DFT results

| Formula | Symmetry | Theory | Net magnetic moment [μB per atom] |
|---|---|---|---|
| Mn₆IrFeN₂ | #225 | GGA-PBE | 0.49 |
| BaSrCrBiSe₆ | #216 | GGA-PBE | 0.25 |